Calculated properties

formula  case  method  remark  result
aqueous oxidation of the Ge-H bond of GeH(SiH$_{3}$)$_{2}$-H (a SiGe cluster model) by H$_{2}$O$_{2}$ with F⁻  3 further explicit waters, etchant at 1 mol/L, its parts already together, one-step oxidation  ωB97M-V/C-PCM//B3LYP-D4  this method missed its lab check  reactant-complex free energy at 25 °C, referenced to the free reactants 34.9 kJ/mol; relative Gibbs energy of the post-reaction complex (25 °C, separated reactants as zero) -321.4 kJ/mol
the aqueous cleavage of the Ge-O bond of Ge(OGeH3)(OH)2-OGeH3 (a cluster model of GeO2) by HF with H3O⁺  3 further explicit waters, etchant at 1 mol/L, its parts already together, associative path  r2SCAN-D4/SMD//B3LYP-D4  this method missed its lab check  reactant-complex free energy at 25 °C, referenced to the free reactants 13.2 kJ/mol; relative Gibbs energy of TS1 (Ge-F bond forming and H transfer, 25 °C, separated reactants taken as zero) 28.1 kJ/mol; Gibbs free energy of the first intermediate (adduct) relative to the separated reactants at 25 °C 0.7 kJ/mol; Gibbs free energy change from the separated reactants to the second intermediate, an adduct, at 25 °C -1.0 kJ/mol; G$_{rel}$(TS2) at 25 °C (Ge–O bond rupture, isolated reactants = 0) 14.4 kJ/mol; relative Gibbs energy of the post-reaction complex (25 °C, separated reactants as zero) 7.7 kJ/mol
rupture of the B–O bond of BF$_{2}$-OSi(OH)$_{3}$ (a molecular model of borosilicate glass) by the H$_{2}$PO$_{4}$⁻ anion in water  3 further explicit waters, etchant at 1 mol/L, associative path  ωB97M-V/C-PCM//B3LYP-D4  this method missed its lab check  reactant-complex free energy at 25 °C, referenced to the free reactants -11.4 kJ/mol; relative Gibbs energy of the intermediate adduct (25 °C, separated reactants taken as zero) -68.7 kJ/mol; relative Gibbs energy of the post-reaction complex (25 °C, separated reactants as zero) -67.1 kJ/mol
aqueous cleavage of the Si-P bond of Si(OH)3-PH2 (a cluster model of phosphorus-doped silicon) by F⁻  3 further explicit waters, etchant at 1 mol/L, associative path  ωB97M-V/SMD//B3LYP-D4  this method missed its lab check  reactant-complex free energy at 25 °C, referenced to the free reactants 11.5 kJ/mol; Gibbs free energy change at 25 °C from the separated reactants to transition state 1 (Si-F bond-forming step) 34.0 kJ/mol; Gibbs free energy of the first intermediate (adduct) relative to the separated reactants at 25 °C 24.9 kJ/mol; G$_{rel}$(TS2) at 25 °C (Si–P bond rupture, isolated reactants = 0) 32.7 kJ/mol; ΔG of the second intermediate vs. separated reactants (bond broken, new group bound to the center, 25 °C) 7.9 kJ/mol; ΔG(TS3, H transfer) vs. separated reactants at 25 °C 14.2 kJ/mol
the aqueous cleavage of the Si-O bond of Si(OH)3-OSi(OH)3 (a cluster model of SiO2) by HF  2 further explicit waters, etchant at 1 mol/L, associative path  DLPNO-CCSD(T)/CBS//B3LYP-D4 plus ωB97M-V/SMD solvation  this method missed its lab check  reactant-complex free energy at 25 °C, referenced to the free reactants 21.6 kJ/mol; relative Gibbs energy of TS1 (Si-F bond forming and H transfer, 25 °C, separated reactants taken as zero) 69.3 kJ/mol; Gibbs free energy of the first intermediate (adduct) relative to the separated reactants at 25 °C 49.4 kJ/mol; Gibbs free energy change from the separated reactants to the second intermediate, an adduct, at 25 °C 41.1 kJ/mol; G(TS3, Si-O breaking) − ΣG(isolated reactants) at 25 °C 42.1 kJ/mol; relative Gibbs energy of the post-reaction complex (25 °C, separated reactants as zero) 10.3 kJ/mol
reaction of aqueous HF with SiH(GeH$_{3}$)(OH)-H (a cluster model of SiGe) that breaks the Si-H bond  3 further explicit waters, etchant at 1 mol/L, associative path  DLPNO-CCSD(T)/CBS//B3LYP-D4 plus ωB97M-V/SMD solvation  this method missed its lab check  reactant-complex free energy at 25 °C, referenced to the free reactants 25.1 kJ/mol; relative Gibbs energy of the intermediate adduct (25 °C, separated reactants taken as zero) 70.1 kJ/mol; ΔG(separated reactants → TS2) for Si–H bond cleavage with transfer of H at 25 °C 76.4 kJ/mol; relative Gibbs energy of the post-reaction complex (25 °C, separated reactants as zero) -73.2 kJ/mol
oxidation of the Si-Si bond of cluster-model SiGe, SiF$_{3}$-Si(SiH$_{3}$)$_{2}$GeH$_{3}$, by peracetic acid (PAA) in water  3 further explicit waters, etchant at 1 mol/L, multistep oxidation  ωB97M-V/C-PCM//B3LYP-D4  this method missed its lab check  reactant-complex free energy at 25 °C, referenced to the free reactants 30.8 kJ/mol; relative Gibbs energy of TS1 (Si-O bond forming and H transfer, 25 °C, separated reactants taken as zero) 43.7 kJ/mol; relative Gibbs energy of the intermediate adduct (25 °C, separated reactants taken as zero) 36.9 kJ/mol; free energy of the second transition state (Si–O bond forming, Si–Si and O–O bonds breaking, hydrogen transfer) with respect to the isolated reactants at 25 °C 53.5 kJ/mol; relative Gibbs energy of the post-reaction complex (25 °C, separated reactants as zero) -467.0 kJ/mol
HF$_{2}$⁻-induced cleavage of the Si-C bond of Si(OH)$_{3}$-CH$_{2}$OH in water (cluster model of an as-deposited or plasma-treated low-k film)  3 further explicit waters, etchant at 1 mol/L, associative path  ωB97M-V/C-PCM//B3LYP-D4  this method missed its lab check  reactant-complex free energy at 25 °C, referenced to the free reactants 6.6 kJ/mol
the aqueous cleavage of the Ti-N bond of TiF3-NH2 (a cluster model of the oxidised surface of a nitride of Ti) by H2O2 (keeping its O-O bond)  3 further explicit waters, etchant at 1 mol/L, a path on which the metal first binds the new group  ωB97M-V/C-PCM//B3LYP-D4  this method missed its lab check; includes the metal's uptake of water; the metal may hold too few waters  reactant-complex free energy at 25 °C, referenced to the free reactants -109.1 kJ/mol; ΔG of the first intermediate (bond unbroken, new non-aqua ligand on the metal) vs. separated reactants at 25 °C -100.0 kJ/mol; ΔG‡ of TS2 (3 H transfers) measured from the separated reactants at 25 °C -72.9 kJ/mol; Gibbs free energy change at 25 °C from the separated reactants to the second intermediate, with the bond intact and a new non-water ligand on the metal center -120.1 kJ/mol; Gibbs free energy change from the isolated reactants to the third transition state (coupled Ti-N cleavage and H transfer) at 25 °C -80.4 kJ/mol; relative Gibbs energy of the post-reaction complex (25 °C, separated reactants as zero) -142.7 kJ/mol
aqueous oxidation of the Si-H bond of Si(CH3)3-H (a cluster model of hydrogen-rich SiC or SiCO) by HO2⁻  3 further explicit waters, etchant at 1 mol/L, multistep oxidation  PBE0-D3(BJ)/SMD//B3LYP-D4  this method missed its lab check  reactant-complex free energy at 25 °C, referenced to the free reactants 18.3 kJ/mol; relative Gibbs energy of TS1 (Si-O bond forming and H transfer, 25 °C, separated reactants taken as zero) 104.8 kJ/mol; Gibbs free energy of the first intermediate (adduct) relative to the separated reactants at 25 °C 93.6 kJ/mol; G$_{rel}$(TS2) at 25 °C (Si–H bond rupture, isolated reactants = 0) 98.3 kJ/mol; ΔG of the second intermediate vs. separated reactants (bond broken, new group bound to the center, 25 °C) 33.6 kJ/mol; TS3 ΔG relative to infinitely separated reactants, H-O bond formation and O-O bond cleavage, 25 °C 103.4 kJ/mol
aqueous oxidation of the Ge-Ge bond of GeH3-GeH3 (a cluster model of germanium) by H2O2 with HCl  3 further explicit waters, etchant at 1 mol/L, its parts already together, one-step oxidation  LC-ωPBE-D3(BJ)/SMD//B3LYP-D4  this method missed its lab check  reactant-complex free energy at 25 °C, referenced to the free reactants 26.6 kJ/mol; ΔG‡ relative to separated reactants for 2 Ge-O bonds forming, Ge-Ge bond breaking, O-O bond breaking and H transfer, 25 °C 180.0 kJ/mol; relative Gibbs energy of the post-reaction complex (25 °C, separated reactants as zero) -339.8 kJ/mol
peroxyacetic acid/HF oxidation of the Ge-Ge bond in GeH$_{2}$(OH)-GeH$_{3}$, a cluster model of germanium, in water  3 further explicit waters, etchant at 1 mol/L, its parts already together, multistep oxidation  ωB97M-V/C-PCM//B3LYP-D4  this method missed its lab check  reactant-complex free energy at 25 °C, referenced to the free reactants 33.1 kJ/mol; G(TS1) − ΣG(isolated reactants) at 25 °C (Ge–O bond formation and 2 H transfers) 57.8 kJ/mol; relative Gibbs energy of the intermediate adduct (25 °C, separated reactants taken as zero) 23.0 kJ/mol; relative Gibbs energy of the post-reaction complex (25 °C, separated reactants as zero) -361.8 kJ/mol
HF$_{2}$⁻ attack on Si(SiH$_{3}$)$_{3}$–Cl (molecular model of silicon after a halogen etch) in water with rupture of the Si–Cl bond  no further explicit waters, etchant at 1 mol/L, associative path  ωB97M-V/C-PCM//B3LYP-D4  this method missed its lab check; with so few waters the separated reactants lie too high, so the etchant seems too reactive  reactant-complex free energy at 25 °C, referenced to the free reactants 25.5 kJ/mol; relative Gibbs energy of the intermediate adduct (25 °C, separated reactants taken as zero) -28.8 kJ/mol; relative Gibbs energy of the post-reaction complex (25 °C, separated reactants as zero) -41.2 kJ/mol
W–O bond cleavage in WO$_{2}$(OH)-OWO$_{2}$OH (a cluster model of WO$_{3}$) by F⁻ in aqueous solution  2 further explicit waters, etchant at 1 mol/L, a path on which the metal first binds the new group  ωB97M-V/SMD//B3LYP-D4  this method missed its lab check; includes the metal's uptake of water; the metal may hold too few waters; forms with a further bridge, which can be much lower, were left out  reactant-complex free energy at 25 °C, referenced to the free reactants -59.7 kJ/mol; Gibbs free energy change at 25 °C from the separated reactants to transition state 1 (W-F bond-forming step) -48.9 kJ/mol; relative free energy of the pre-cleavage intermediate carrying a new non-aqua ligand on the metal (25 °C, sum of isolated reactants set to zero) -85.2 kJ/mol; G$_{rel}$ of transition state 2 (H transfer and W–O bond rupture, 25 °C, zero at the isolated reactants) -47.8 kJ/mol; relative Gibbs energy of the post-reaction complex (25 °C, separated reactants as zero) -67.3 kJ/mol
breaking of the Si-O bond of SiH$_{3}$-OH by the OH⁻ anion in aqueous medium  3 further explicit waters, etchant at 1 mol/L, associative path  ωB97M-V/C-PCM//B3LYP-D4  this method missed its lab check  reactant-complex free energy at 25 °C, referenced to the free reactants -15.5 kJ/mol; Gibbs free energy change at 25 °C from the separated reactants to transition state 1 (Si-O bond-forming step) 33.5 kJ/mol; relative Gibbs energy of the intermediate adduct (25 °C, separated reactants taken as zero) 4.7 kJ/mol; G$_{rel}$(TS2) at 25 °C (Si–O bond rupture, isolated reactants = 0) 36.2 kJ/mol; relative Gibbs energy of the post-reaction complex (25 °C, separated reactants as zero) -17.5 kJ/mol
Mo–N bond breaking by acid (H$_{3}$O⁺) hydrolysis at an oxidized molybdenum nitride surface in water (cluster model: MoO$_{2}$(OH)-NHMoO$_{2}$OH)  3 further explicit waters, etchant at 1 mol/L, hydrolysis  PBE0-D3(BJ)/SMD//B3LYP-D4  this method missed its lab check; includes the metal's uptake of water; the metal may hold too few waters; forms with a further bridge, which can be much lower, were left out  reactant-complex free energy at 25 °C, referenced to the free reactants 14.6 kJ/mol; free energy change from the separate reactants to the Mo-N bond-breaking transition state at 25 °C 38.4 kJ/mol; relative Gibbs energy of the post-reaction complex (25 °C, separated reactants as zero) -48.2 kJ/mol
Si-O bond cleavage in Si(CF$_{3}$)(OH)$_{2}$-OSiH$_{3}$ by OH⁻ in water (cluster model of a low-k film or silane monolayer)  3 further explicit waters, etchant at 1 mol/L, associative path  PBE0-D3(BJ)/SMD//B3LYP-D4  this method missed its lab check  reactant-complex free energy at 25 °C, referenced to the free reactants -34.7 kJ/mol; G(TS1) − ΣG(isolated reactants) at 25 °C (Si–O bond formation and 2 H transfers) 17.7 kJ/mol; relative Gibbs energy of the intermediate adduct (25 °C, separated reactants taken as zero) -37.1 kJ/mol; G$_{rel}$(TS2) at 25 °C (Si–O bond rupture, isolated reactants = 0) 4.2 kJ/mol; relative Gibbs energy of the post-reaction complex (25 °C, separated reactants as zero) -28.7 kJ/mol
the aqueous oxidation of the Si-Si bond of Si(NH2)3-SiH3 (a cluster model of silicon-rich nitride) by peracetic acid  3 further explicit waters, etchant at 1 mol/L, multistep oxidation  ωB97M-V/SMD//B3LYP-D4  this method missed its lab check  reactant-complex free energy at 25 °C, referenced to the free reactants 16.0 kJ/mol; Gibbs free energy change at 25 °C from the separated reactants to transition state 1 (Si-O bond-forming step) 35.8 kJ/mol; relative Gibbs energy of the intermediate adduct (25 °C, separated reactants taken as zero) -19.3 kJ/mol; relative Gibbs energy of transition state 2 (separated reactants = 0), formation of 2 Si–O bonds, cleavage of Si–Si and O–O, 25 °C 4.0 kJ/mol; relative Gibbs energy of the post-reaction complex (25 °C, separated reactants as zero) -605.1 kJ/mol
Si(NHSiH$_{3}$)(NH$_{2}$)$_{2}$-NH$_{2}$ + 2 HF reaction in water (Si–N cleavage, silicon nitride cluster model)  3 further explicit waters, etchant at 1 mol/L, its parts already together, associative path  PBE0-D3(BJ)/SMD//B3LYP-D4  this method missed its lab check  reactant-complex free energy at 25 °C, referenced to the free reactants -19.1 kJ/mol; Gibbs free energy change at 25 °C from the separated reactants to transition state 1 (Si-F bond-forming step) 2.8 kJ/mol; Gibbs free energy of the first intermediate (adduct) relative to the separated reactants at 25 °C -52.3 kJ/mol; Gibbs free energy change from the separated reactants to the second intermediate, an adduct, at 25 °C -52.5 kJ/mol; ΔG‡ of TS2 (2 H transfers) measured from the separated reactants at 25 °C -49.5 kJ/mol; G$_{rel}$ of the 3rd intermediate (adduct, T = 25 °C, zero at isolated reactants) -76.2 kJ/mol
Si–N bond-breaking reaction between HF$_{2}$⁻ and a cluster mimicking silicon nitride (Si(OH)$_{3}$-NHSiH$_{3}$) under aqueous conditions  6 further explicit waters, etchant at 1 mol/L, associative path  ωB97M-V/SMD//B3LYP-D4  this method missed its lab check  reactant-complex free energy at 25 °C, referenced to the free reactants 18.3 kJ/mol; Gibbs free energy change at 25 °C from the separated reactants to transition state 1 (Si-F bond-forming step) 54.4 kJ/mol; relative Gibbs energy of the intermediate adduct (25 °C, separated reactants taken as zero) 1.6 kJ/mol; G$_{rel}$(TS2) at 25 °C (Si–N bond rupture, isolated reactants = 0) 3.3 kJ/mol; relative Gibbs energy of the post-reaction complex (25 °C, separated reactants as zero) -23.7 kJ/mol
the aqueous cleavage of the Zn-O bond of Zn(OH)(H2O)2-OIn(OH)2(H2O) (a cluster model of an oxide of In, Ga, Zn or Sn, such as IGZO or ITO) by water  3 further explicit waters, in pure water, hydrolysis  ωB97M-V/SMD//B3LYP-D4  this method missed its lab check; includes the metal's uptake of water; the metal may hold too few waters; forms with a further bridge, which can be much lower, were left out  reactant-complex free energy at 25 °C, referenced to the free reactants -18.9 kJ/mol; free energy change from the separate reactants to the Zn-O bond-breaking transition state at 25 °C 18.8 kJ/mol; relative Gibbs energy of the post-reaction complex (25 °C, separated reactants as zero) 2.9 kJ/mol
aqueous-phase hydrolysis of the Si-O linkage by H$_{3}$O⁺ in the Si(OH)F$_{2}$-OSiH$_{3}$ cluster representing SiO$_{2}$  no further explicit waters, etchant at 1 mol/L, associative path  LC-ωPBE-D3(BJ)/SMD//B3LYP-D4  this method missed its lab check; with so few waters the separated reactants lie too high, so the etchant seems too reactive  reactant-complex free energy at 25 °C, referenced to the free reactants 9.4 kJ/mol; relative Gibbs energy of TS1 (Si-O bond forming and H transfer, 25 °C, separated reactants taken as zero) 98.0 kJ/mol; relative Gibbs energy of the intermediate adduct (25 °C, separated reactants taken as zero) 59.3 kJ/mol; G$_{rel}$ of transition state 2 (H transfer and Si–O bond rupture, 25 °C, zero at the isolated reactants) 94.2 kJ/mol; relative Gibbs energy of the post-reaction complex (25 °C, separated reactants as zero) 45.8 kJ/mol
nucleophilic cleavage by F⁻ of the Si–N bond in the Si(NH$_{2}$)$_{2}$(OH)-NHSiH$_{3}$ cluster model of Si3N4 in aqueous media  6 further explicit waters, etchant at 1 mol/L, associative path  ωB97M-V/SMD//B3LYP-D4  this method missed its lab check  reactant-complex free energy at 25 °C, referenced to the free reactants 12.0 kJ/mol; Gibbs free energy change at 25 °C from the separated reactants to transition state 1 (Si-F bond-forming step) 26.7 kJ/mol; Gibbs free energy of the first intermediate (adduct) relative to the separated reactants at 25 °C 21.3 kJ/mol; Gibbs free energy of the second transition state (H transfer) relative to the separated reactants at 25 °C 51.7 kJ/mol; Gibbs free energy change from the separated reactants to the second intermediate, an adduct, at 25 °C 49.3 kJ/mol; relative Gibbs energy of the post-reaction complex (25 °C, separated reactants as zero) -18.3 kJ/mol
the aqueous cleavage of the Si-O bond of SiF3-OTi(OH)3 (a cluster model of a silicate of Ti) by acid hydrolysis with H3O⁺  3 further explicit waters, etchant at 1 mol/L, associative path  ωB97M-V/SMD//B3LYP-D4  this method missed its lab check; includes the metal's uptake of water; the metal may hold too few waters; forms with a further bridge, which can be much lower, were left out  reactant-complex free energy at 25 °C, referenced to the free reactants -6.5 kJ/mol; Gibbs free energy change at 25 °C from the separated reactants to transition state 1 (Si-O bond-forming step) 15.0 kJ/mol; Gibbs free energy of the first intermediate (adduct) relative to the separated reactants at 25 °C 8.7 kJ/mol; Gibbs free energy of the second transition state (H transfer) relative to the separated reactants at 25 °C 16.0 kJ/mol; Gibbs free energy change from the separated reactants to the second intermediate, an adduct, at 25 °C 6.1 kJ/mol; G(TS3, Si-O breaking) − ΣG(isolated reactants) at 25 °C 30.3 kJ/mol
In-N bond breaking by H2O in the water-solvated In(OH)F(H$_{2}$O)-NHIn(OH)$_{2}$(H$_{2}$O) cluster model of InN  3 further explicit waters, in pure water, hydrolysis  PBE0-D3(BJ)/SMD//B3LYP-D4  this method missed its lab check; includes the metal's uptake of water; the metal may hold too few waters; forms with a further bridge, which can be much lower, were left out  reactant-complex free energy at 25 °C, referenced to the free reactants -28.9 kJ/mol; free energy of the activated complex relative to the isolated reactants, In-N rupture and H transfer, 25 °C 28.3 kJ/mol
aqueous cleavage of the Zn-O bond of Zn(OH)(H2O)2-OSn(OH)3 (a cluster model of an oxide of In, Ga, Zn or Sn, such as IGZO or ITO) by water  3 further explicit waters, in pure water, hydrolysis  PBE0-D3(BJ)/SMD//B3LYP-D4  this method missed its lab check; includes the metal's uptake of water; the metal may hold too few waters; forms with a further bridge, which can be much lower, were left out  reactant-complex free energy at 25 °C, referenced to the free reactants -89.7 kJ/mol; free energy change from the separate reactants to the Zn-O bond-breaking transition state at 25 °C -53.7 kJ/mol
Si–F bond-breaking reaction in the aqueous acid hydrolysis of Si(OH)$_{3}$-F by H$_{3}$O⁺  no further explicit waters, etchant at 1 mol/L, associative path  LC-ωPBE-D3(BJ)/SMD//B3LYP-D4  this method missed its lab check; with so few waters the separated reactants lie too high, so the etchant seems too reactive  reactant-complex free energy at 25 °C, referenced to the free reactants 3.6 kJ/mol; relative Gibbs energy of TS1 (Si-O bond forming and H transfer, 25 °C, separated reactants taken as zero) 54.0 kJ/mol; relative Gibbs energy of the intermediate adduct (25 °C, separated reactants taken as zero) 28.8 kJ/mol; G$_{rel}$ of transition state 2 (H transfer and Si–F bond rupture, 25 °C, zero at the isolated reactants) 136.3 kJ/mol; relative Gibbs energy of the post-reaction complex (25 °C, separated reactants as zero) 81.4 kJ/mol
aqueous cleavage of the Si-O bond of Si(OH)2-O in the ring Si(OH)2O(SiH2O) (a cluster model of strained SiO2) by HO2⁻ (keeping its O-O bond)  3 further explicit waters, etchant at 1 mol/L, associative path  r2SCAN-D4/SMD//B3LYP-D4  this method missed its lab check  reactant-complex free energy at 25 °C, referenced to the free reactants -29.0 kJ/mol; Gibbs free energy change at 25 °C from the separated reactants to transition state 1 (Si-O bond-forming step) 2.4 kJ/mol; relative Gibbs energy of the intermediate adduct (25 °C, separated reactants taken as zero) -50.6 kJ/mol; G$_{rel}$(TS2) at 25 °C (Si–O bond rupture, isolated reactants = 0) -45.6 kJ/mol; relative Gibbs energy of the post-reaction complex (25 °C, separated reactants as zero) -104.8 kJ/mol
cleavage of the Al–O bond by H$_{2}$O$_{2}$ (O–O bond retained) in water for the Al(OH)F(H$_{2}$O)-OAl(OH)$_{2}$(H$_{2}$O) cluster model of Al$_{2}$O$_{3}$  3 further explicit waters, etchant at 1 mol/L, a path on which the metal first binds the new group  LC-ωPBE-D3(BJ)/SMD//B3LYP-D4  this method missed its lab check; includes the metal's uptake of water; the metal may hold too few waters; forms with a further bridge, which can be much lower, were left out  reactant-complex free energy at 25 °C, referenced to the free reactants -22.4 kJ/mol
Si-Si bond cleavage in Si(SiH$_{3}$)F$_{2}$-SiH$_{3}$ (a cluster model of silicon) by HF$_{2}$⁻ in aqueous solution  no further explicit waters, etchant at 1 mol/L, associative path  LC-ωPBE-D3(BJ)/SMD//B3LYP-D4  this method missed its lab check; with so few waters the separated reactants lie too high, so the etchant seems too reactive  reactant-complex free energy at 25 °C, referenced to the free reactants 26.4 kJ/mol; relative Gibbs energy of the intermediate adduct (25 °C, separated reactants taken as zero) -7.5 kJ/mol; ΔG(separated reactants → TS2) at 25 °C (H transfer with Si–Si bond breaking) 66.2 kJ/mol; relative Gibbs energy of the post-reaction complex (25 °C, separated reactants as zero) -139.5 kJ/mol
rupture of the Ge–H bond in Ge(GeH$_{3}$)$_{3}$-H (a cluster representing germanium) on reaction with NH$_{2}$O⁻ in aqueous medium  3 further explicit waters, etchant at 1 mol/L, direct path with no adduct  PBE0-D3(BJ)/SMD//B3LYP-D4  this method missed its lab check  reactant-complex free energy at 25 °C, referenced to the free reactants 25.0 kJ/mol; free energy change at 25 °C from the separate reactants to the transition state for Ge-O bond making, Ge-H bond breaking and H transfer 121.6 kJ/mol; relative Gibbs energy of the post-reaction complex (25 °C, separated reactants as zero) 49.0 kJ/mol
aqueous cleavage of the Sc-N bond of ScCl$_{2}$(H$_{2}$O)-NHSc(OH)$_{2}$(H$_{2}$O) (a cluster model of ScN) by H$_{2}$O$_{2}$ (keeping its O-O bond)  3 further explicit waters, etchant at 1 mol/L, a path on which the metal first binds the new group  ωB97M-V/SMD//B3LYP-D4  this method missed its lab check; includes the metal's uptake of water; the metal may hold too few waters; forms with a further bridge, which can be much lower, were left out  reactant-complex free energy at 25 °C, referenced to the free reactants -86.0 kJ/mol; Gibbs free energy change at 25 °C from the separated reactants to transition state 1 (Sc-O bond-forming step) -71.9 kJ/mol; ΔG of the first intermediate (bond unbroken, new non-aqua ligand on the metal) vs. separated reactants at 25 °C -104.0 kJ/mol; Gibbs free energy change at 25 °C from the separated reactants to the second intermediate, with the bond intact and a new non-water ligand on the metal center -112.3 kJ/mol; relative Gibbs energy of the post-reaction complex (25 °C, separated reactants as zero) -175.8 kJ/mol